First-principles data

Compound  Case  Functional  Remark  Ground-state partial charge on Mg from Bader analysis [e]  Final-state Bader charge of Mg, including the core-hole charge [e]
bare MgO(100) surface  surface Mg atom (bonded to 5 O, and to O of the adsorbate; 0.1 Å above the adsorbate-free surface's top heavy atom) beside intact adsorbed hexafluoroacetylacetone (enol), at a coverage of 0.71/nm²  r2SCAN on r2SCAN+rVV10 geometries  at best metastable, as a reacted form is lower; a bond of the surface opens  1.68  2.29